Calculated properties

## Y6Zn2In (Immm)
r2SCAN results
Y 4d electron count per atom (filled states): 2.1
occupied Y 4d band center relative to the Fermi level: -1.19 eV
Zn 3d electron count per atom (filled states): 9.9
occupied Zn 3d band center relative to the Fermi level: -7.15 eV
In 5s electron count per atom (filled states): 1.2
occupied In 5s band center relative to the Fermi level: -5.66 eV

## V4ZnC3 (P6_3/mmc)
r2SCAN results
V 3d electron count per atom (filled states): 3.9
occupied V 3d band center relative to the Fermi level: -2.91 eV
Zn 3d electron count per atom (filled states): 10
occupied Zn 3d band center relative to the Fermi level: -6.77 eV
C 2p electron count per atom (filled states): 3.3
occupied C 2p band center relative to the Fermi level: -4.44 eV

## Na2Er2B2TeO10 (P2_1/c)
r2SCAN results
Er 5d electron count per atom (filled states): 1.2
band center ε_5d − E_VBM of occupied Er states: -2.80 eV
B 2p electron count per atom (filled states): 1.0
band center ε_2p − E_VBM of occupied B states: -4.07 eV
Te 5s electron count per atom (filled states): 0.7
band center ε_5s − E_VBM of occupied Te states: -9.50 eV

## UO2Br (Cmcm)
r²SCAN+rVV10 results
Br 4p electron count per atom (filled states): 5.2
band center ε_4p − E_VBM of occupied Br states: -1.99 eV

## C8H20BiCuI5N (P-1)
r²SCAN+rVV10 results
N 2p electron count per atom (filled states): 2.5
band center ε_2p − E_VBM of occupied N states: -7.05 eV
H 1s electron count per atom (filled states): 0.6
band center ε_1s − E_VBM of occupied H states: -5.79 eV
Bi 6s electron count per atom (filled states): 2.0
band center ε_6s − E_VBM of occupied Bi states: -10.87 eV

## CH3CsN2O (P2_12_12_1)
r²SCAN+rVV10 results
Cs 5p electron count per atom (filled states): 6.0
band center ε_5p − E_VBM of occupied Cs states: -6.85 eV
C 2p electron count per atom (filled states): 1.7
band center ε_2p − E_VBM of occupied C states: -5.55 eV
O 2p electron count per atom (filled states): 4.9
band center ε_2p − E_VBM of occupied O states: -2.40 eV

## WOF3 (P2_12_12_1)
r²SCAN+U results
W 5d electron count per atom (filled states): 3.1
band center ε_5d − E_VBM of occupied W states: -5.04 eV
O 2p electron count per atom (filled states): 4.8
band center ε_2p − E_VBM of occupied O states: -4.50 eV
F 2p electron count per atom (filled states): 5.5
band center ε_2p − E_VBM of occupied F states: -4.80 eV

## La2Nb2O5S2 (I4/mmm)
r2SCAN results
La 5d electron count per atom (filled states): 1.3
occupied La 5d band center relative to the Fermi level: -5.18 eV
La 4f electron count per atom (filled states): 0.2
occupied La 4f band center relative to the Fermi level: -4.05 eV
Nb 4d electron count per atom (filled states): 2.9
occupied Nb 4d band center relative to the Fermi level: -5.21 eV

## Fr2LiAmI6 (Fm-3m)
r²SCAN+rVV10 results
Am 6d electron count per atom (filled states): 2.1
Am 5f electron count per atom (filled states): 6.4
band center ε_5f − E_VBM of occupied Am states: -0.92 eV
I 5p electron count per atom (filled states): 5.4
band center ε_5p − E_VBM of occupied I states: -1.60 eV

## Sr3Ag2Sn2 (Pbcm)
r2SCAN results
Ag 4d electron count per atom (filled states): 9.9
occupied Ag 4d band center relative to the Fermi level: -5.18 eV
Sn 5s electron count per atom (filled states): 1.7
occupied Sn 5s band center relative to the Fermi level: -7.29 eV
Sn 5p electron count per atom (filled states): 4.1
occupied Sn 5p band center relative to the Fermi level: -1.76 eV

## Cs2SnICl3 (I4mm)
r²SCAN+rVV10 results
Cs 5p electron count per atom (filled states): 6.0
band center ε_5p − E_VBM of occupied Cs states: -8.67 eV
Sn 5s electron count per atom (filled states): 1.9
band center ε_5s − E_VBM of occupied Sn states: -5.63 eV
Sn 5p electron count per atom (filled states): 1.5
I 5p electron count per atom (filled states): 5.6

## C15H10ClNO4S (P-1)
r²SCAN+rVV10 results
N 2p electron count per atom (filled states): 3.7
band center ε_2p − E_VBM of occupied N states: -5.66 eV
S 3p electron count per atom (filled states): 1.4
band center ε_3p − E_VBM of occupied S states: -7.66 eV
Cl 3p electron count per atom (filled states): 5.1
band center ε_3p − E_VBM of occupied Cl states: -3.13 eV

## Na2Pb3ThTe6 (C2/m)
r²SCAN+rVV10 results
Te 5s electron count per atom (filled states): 1.7
band center ε_5s − E_VBM of occupied Te states: -10.42 eV
Te 5p electron count per atom (filled states): 4.6
band center ε_5p − E_VBM of occupied Te states: -1.80 eV

## Pb3MnBr6Cl2 (C2/m)
r²SCAN+U+rVV10 results
Pb 6s electron count per atom (filled states): 2.0
band center ε_6s − E_VBM of occupied Pb states: -6.36 eV
Pb 6p electron count per atom (filled states): 1.3
Mn 3d electron count per atom (filled states): 5.2
band center ε_3d − E_VBM of occupied Mn states: -3.19 eV
Br 4p electron count per atom (filled states): 5.5

## MgInSn4 (C2/m)
r2SCAN results
Sn 5p electron count per atom (filled states): 2.6
occupied Sn 5p band center relative to the Fermi level: -2.99 eV

## Ni6SbTe2 (I4mm)
r2SCAN results
Te 5s electron count per atom (filled states): 1.8
occupied Te 5s band center relative to the Fermi level: -12.62 eV
Te 5p electron count per atom (filled states): 4.3
occupied Te 5p band center relative to the Fermi level: -4.65 eV

## Ba4InBi (C2/c)
r2SCAN results
Ba 5p electron count per atom (filled states): 6.0
occupied Ba 5p band center relative to the Fermi level: -14.58 eV
In 5s electron count per atom (filled states): 1.7
occupied In 5s band center relative to the Fermi level: -4.79 eV
In 5p electron count per atom (filled states): 3.4
occupied In 5p band center relative to the Fermi level: -0.64 eV

## ordered YGa1.5Al1.5 (R-3m)
r2SCAN results
Y 4d electron count per atom (filled states): 2.5
occupied Y 4d band center relative to the Fermi level: -2.43 eV
Ga 4s electron count per atom (filled states): 1.1
occupied Ga 4s band center relative to the Fermi level: -6.17 eV
Ga 4p electron count per atom (filled states): 2.0
occupied Ga 4p band center relative to the Fermi level: -3.21 eV

## InVO4 (I41/amd)
r2SCAN results
In 5s electron count per atom (filled states): 0.5
band center ε_5s − E_VBM of occupied In states: -5.31 eV
In 5p electron count per atom (filled states): 0.6
band center ε_5p − E_VBM of occupied In states: -3.60 eV
V 3d electron count per atom (filled states): 2.9
band center ε_3d − E_VBM of occupied V states: -3.14 eV

## CeSc2WO8 (Cmmm)
r2SCAN results
W 5d electron count per atom (filled states): 3.0
band center ε_5d − E_VBM of occupied W states: -4.55 eV
O 2p electron count per atom (filled states): 4.8
band center ε_2p − E_VBM of occupied O states: -2.43 eV

## C5H9N2O8Tb (C222_1)
r²SCAN+rVV10 results
C 2p electron count per atom (filled states): 2.0
band center ε_2p − E_VBM of occupied C states: -5.52 eV
O 2p electron count per atom (filled states): 4.7
band center ε_2p − E_VBM of occupied O states: -2.58 eV

## PbLuF5 (C2/c)
r2SCAN results
Pb 6s electron count per atom (filled states): 1.9
band center ε_6s − E_VBM of occupied Pb states: -4.02 eV
Pb 6p electron count per atom (filled states): 0.6
band center ε_6p − E_VBM of occupied Pb states: -3.27 eV
Lu 5d electron count per atom (filled states): 1.0
band center ε_5d − E_VBM of occupied Lu states: -3.30 eV

## Y2PtGe6 (Amm2)
r2SCAN results
Ge 4p electron count per atom (filled states): 2.7
occupied Ge 4p band center relative to the Fermi level: -3.51 eV

## BaAu3Sn (P4/nmm)
r2SCAN results
Ba 5p electron count per atom (filled states): 6.0
occupied Ba 5p band center relative to the Fermi level: -14.00 eV
Au 5d electron count per atom (filled states): 9.8
occupied Au 5d band center relative to the Fermi level: -4.56 eV
Sn 5s electron count per atom (filled states): 1.6
occupied Sn 5s band center relative to the Fermi level: -7.92 eV